According to r²SCAN, Ga substituting for Au in Pt6AuSn in P4/mmm (1 in 4) has a length of lattice vector a of 3.996 Å, a lattice parameter c of 7.989 Å, a mean distance between the dopant and its 12 nearest neighbours of 2.781 Å and a per-atom volume change ΔV/V0 of -0.573 %.

At the r²SCAN level, Rh substituting for Al (site 2 of 2) in D022 VAl3 in I4/mmm (1 in 27) shows a length of lattice vector a of 3.729 Å, a lattice parameter c of 8.305 Å, a mean distance between the dopant and its 12 nearest neighbours of 2.702 Å and a per-atom volume change ΔV/V0 of -0.018 %.

At the HSE level, Lu at the Sc position in Sc2PtPd in P4/mmm (1 in 16) shows a DOS within ~0.4 eV of EF of 0.475 states/eV per atom.

According to r²SCAN, Sn at the Al position in BeLa3AlS7 in P6_3 (1 in 4) has a total magnetic moment per cell of 1 μB and a maximum site-projected spin moment of 0.229 μB.